Calculated properties

adsorbate-free Ge(100) with buckled Ge-Ge dimers in a p(2×2) arrangement, surface Ge atom (bonded to 3 Ge, and to B of the adsorbate; 0.3 Å below the adsorbate-free surface's top heavy atom) beside reacted B2H6 (rearranged), adsorbed at an areal density of 0.78/nm² / r2SCAN ΔSCF on r2SCAN+rVV10 geometries (remark: its lab check passed, but had no case like this; a 3p hole stands in for the 3d one; other products may be lower) / EB(Ge 3d5/2) (adsorbate-free surface E_vac = 0, calibrated to one experimental line) 33.59 eV / Ge 3d5/2 core-level shift with respect to the substrate line -0.21 eV / initial-state contribution to the Ge 3d5/2 core-level shift relative to the substrate peak -0.32 eV / final-state component of the Ge 3d5/2 CLS (referenced to the substrate line) 0.11 eV
OH/H-terminated Si0.5Ge0.5(100) (OH on Si and H on Ge of each dimer, alternating sides along the row) / HSE06 ΔSCF on r2SCAN+rVV10 geometries (remark: one random arrangement of the alloy; a 3p hole stands in for the 3d one) / interior Ge 3d5/2 XPS peak position (ca. 6 Å deep) on a vacuum-referenced binding-energy scale calibrated with one measured line 33.42 eV